| crystal | symmetry | case | theory | remark | result |
|---|---|---|---|---|---|
| InSb2Te | P4/mmm, No. 123 | - | r²SCAN+rVV10 | - | incompressibility 57 GPa |
| AlTi4N3 MAX phase | - | neutral N vacancy (VN), N-rich limit | r²SCAN | - | ΔEf 3.47 eV |
| ThMn2Si2 | I4/mmm | (102) surface | r²SCAN | - | surface energy per unit area 1.68 J/m^2 |
| Sr7Bi16TiO48 | P-31m, No. 162 | - | GGA-PBEsol | - | incompressibility 84 GPa |
| Li15CuTa16O48 | P-1, No. 2 | - | r²SCANh | - | calculated bandgap energy 2.22 eV |
| Pt17GeO36 | P-3m1, No. 164 | - | optB86b-vdW | - | enthalpy of formation -0.64 eV/atom |
| (20-21) Zr2InC MAX phase surface | P63/mmc, No. 194 | - | r²SCAN+rVV10 | - | surface energy per unit area 2.07 J/m^2 |
| GeI2Br | C2/m, No. 12 | - | r²SCAN+rVV10 | - | enthalpy of formation -0.41 eV/atom |
| Sr2V3O9 | Cc, No. 9 | - | r²SCAN+rVV10 | - | enthalpy of formation -3.00 eV/atom |
| (154) YZr4N6 surface | Cmcm, No. 63 | - | r²SCAN | - | electron work function 2.68 eV |
| MgAuIn | P-62m, No. 189 | - | r²SCAN+rVV10 | - | shear modulus G 29 GPa; Young's modulus E 77 GPa |
| ScMnSi | P-62m | (20-21) surface | r²SCAN | - | surface energy per unit area 1.68 J/m^2 |
| Cr3Pd13 | I4/mmm | (102) surface | r²SCAN | on (102), with the saddle 0.79 eV below the gas | Ea(H2S(g) dissociative adsorption, r2SCAN) 0.00 eV |
| Cr3Al2C | P4132, No. 213 | spin polarisation off | r²SCAN | - | calculated bandgap energy 0.00 eV |
| Bi8Rh8O27 | P-4m2 | - | r²SCAN | - | calculated bandgap energy 0.00 eV |
| Cd2ZnS3 | Imm2, No. 44 | gap: HSE06, wavelength: 589, thickness: 500 | r²SCAN with independent particles and HSE06's gap, where absorption reaches 1 per μm | - | threshold energy hν for an absorption coefficient of 1 per micron 2.43 eV |
| ZrCrSi | Pnma, No. 62 | - | r²SCAN | - | crystal density 5.77 g/cm³; energy above the lowest-energy combination of other phases 25 meV/atom; atomization energy per atom 5.25 eV/atom; D(EF) 0.58 per eV per atom |
| Sc4SbTe3 | P63/mmc, No. 194 | - | r²SCAN+rVV10 | - | weighted surface energy of the Wulff shape 0.905 J/m^2; Wulff area fraction of the main facet family 42 %; equilibrium crystal shape (ECS) flatness 1; elongation of the Wulff polyhedron 1.19; equilibrium morphology sphericity 0.94; nanoparticle formation energy (size 5 nm) -1.144 eV/atom |
| monoclinic aluminum orthoniobate | C2/m, No. 12 | Co on the Al site (CoAl) | the study of a defect (r²SCAN, against HSE06's band edges) | - | formation energy of the defect with the Fermi level at mid-gap, under growth conditions that favour it 0.43 eV |
| Cr5B6 | Cmmm, No. 65 | - | r²SCAN | - | incompressibility 253 GPa |
| Ca2CuZn2P3 | P63/mmc | - | r²SCAN | - | electronic dielectric permittivity εel (r2SCAN meta-GGA) 10.30 |
| Ga2Se5 | C2, No. 5 | - | r²SCAN+rVV10 | - | calculated bandgap energy 1.52 eV |
| SrGaSnH | P3m1 | (11-20) surface | r²SCAN+rVV10 | - | ionization potential 4.02 eV |
| tetragonal dichromium boride | - | neutral Cr vacancy (VCr) | r²SCAN | - | vacancy formation energy of the least electronegative element 2.96 eV; vacancy-induced Δμ_tot 0.00 μB |
| MgNi2Si2 | I4/mmm | (001) surface, no spin | r²SCAN | - | electron work function 3.42 eV |
| gallium orthovanadate (GaVO4) | Cmcm, No. 63 | (111) surface plane | r²SCAN+U+rVV10 | - | surface energy per unit area 0.96 J/m^2 |
| Te17Se12 | P1 | - | G0W0 with spin-orbit coupling | - | calculated bandgap energy 0.96 eV |
| Sr16Ge7VO32 | P1, No. 1 | - | r²SCANh | - | atomic volume 14.8 A^3/atom |
| (001) Pb2HfF8 surface | C2/m, No. 12 | - | r²SCAN+rVV10 | - | surface energy per unit area 0.27 J/m^2 |
| Ba4PtTi3O12 | R-3m, No. 166 | - | GGA-PBEsol | - | magnetic moment 0.00 μ_B/atom |
| Cu2NiTeO6 | Ibca, No. 73 | - | r²SCAN+U | - | atomic volume 10.9 A^3/atom |
| BaGa | R-3m, No. 166 | - | r²SCAN+rVV10 | - | crystal density 4.46 g/cm³; energy above the lowest-energy combination of other phases 18 meV/atom; atomization energy per atom 3.11 eV/atom; D(EF) 0.31 per eV per atom |